Calculations on the 99Ru Mössbauer spectrum of intermetallic YRuRhSn (F-43m, no. 216) with r²SCAN yield an isomer shift against Ru metal (Ru) of -0.72 mm/s and a quadrupole coupling (Ru) of 0.00 mm/s.
Calculations on strontium magnesium platinum arsenide (Sr2MgPt3As4) (P-4m2, no. 115) with r²SCAN yield a wavelength (dip in reflectance) of 420 nm and a reflectance (dip in reflectance) of 31 %.